Computed values

Compound & System & Theory & Remark & Result \\
\hline
amorphous InGaZnO$_{4}$ cooled from the melt at 3 K/ps & O atom (bonded to 1 In, 1 Ga and 1 Zn at 1.85 to 2.07 Å), defect-free, melt-quenched sample 3 & HSE06 on r2SCAN geometries & such values missed their lab check; a learned potential made the glass & ¹⁷O NMR quadrupolar coupling parameter C_Q 5.42 MHz \\
a-In–Ga–Zn–O with cation ratio In:Ga:Zn = 2:1:1 & O atom (bonded to 2 In, 1 Ga and 1 Zn; 3.86 Å from the defect) at an O vacancy holding two H (charge 0; as two H on metals; the missing O was bonded to 1 In, 1 Ga and 2 Zn; nearest metals In at 1.9 Å, Ga at 2.0 Å, Zn at 2.1 Å, Zn at 2.2 Å and Zn at 3.6 Å) & LAK on r2SCAN geometries & such values missed their lab check; a learned potential made the glass; the sign means little, as η is near 1 & ¹⁷O NMR quadrupolar coupling parameter C_Q 3.95 MHz \\
amorphous In-Ga-Zn oxide (In:Ga:Zn = 1:3:2) & O atom (bonded to 1 In and 2 Ga; to 2 In and 2 Ga without the defect; 3.23 Å from the defect) at an O vacancy (charge 0; the missing O was bonded to 2 In, 1 Ga and 1 Zn; nearest metals In at 1.8 Å, In at 1.9 Å, Ga at 2.2 Å, Zn at 2.5 Å and Ga at 3.6 Å) & r2SCAN & such values missed their lab check; a learned potential made the glass & ¹⁷O NMR quadrupolar coupling parameter C_Q 5.30 MHz; quadrupolar asymmetry parameter η$_{Q}$ 0.35 \\
amorphous In-Ga-Zn oxide (In:Ga:Zn = 4:1:1) & O atom (bonded to 3 In at 2.04 to 2.15 Å), defect-free, quenched sample 1 & HSE06 on r2SCAN geometries & such values missed their lab check; a learned potential made the glass & ¹⁷O NMR quadrupolar coupling parameter C_Q 5.49 MHz \\